Calculated properties

Crystal	Symmetry	Case	Method	Result
monoclinic Hf₅CP₂N₂	Cm	-	r2SCAN meta-GGA	near-Fermi-level density of states (DOS, window half-width ≈ 0.4 eV) 0.302 states/eV per atom; mixing energy relative to Hf₅CN₄ and Hf₅CP₄ in the I4/m structure 207.4 meV per atom
tetragonal Ti₂CN	P4/mmm	-	r2SCAN meta-GGA	near-Fermi-level density of states (DOS, window half-width ≈ 0.4 eV) 0.286 states/eV per atom
Si7C	P-43m	P substituting for Si (next to 1 C), 1 in 28	DFT (PBE)	near-Fermi-level density of states (DOS, window half-width ≈ 0.4 eV) 0.119 states/eV per atom
CaIn2Si2	P4mm	Pb substituting for In (site 1 of 2), 25% Pb	rSCAN	near-Fermi-level density of states (DOS, window half-width ≈ 0.4 eV) 0.174 states/eV per atom
rhombohedral SnGe₃	R3m	-	DFT (PBE)	near-Fermi-level density of states (DOS, window half-width ≈ 0.4 eV) 0.078 states/eV per atom
trigonal Ti₃Se₄Te₂	P3̄m1	-	PBE+D3(BJ)	near-Fermi-level density of states (DOS, window half-width ≈ 0.4 eV) 0.418 states/eV per atom
monoclinic MoW₃Te₈	Pm	As-for-Te substitution (AsTe) (site 1 of 8), 12.5% As-doped	PBE+D3(BJ)	near-Fermi-level density of states (DOS, window half-width ≈ 0.4 eV) 0.335 states/eV per atom
trigonal PtSeTe	P3m1	P-for-Te substitution (PTe), 1-in-9 replacement	DFT (PBEsol)	near-Fermi-level density of states (DOS, window half-width ≈ 0.4 eV) 0.307 states/eV per atom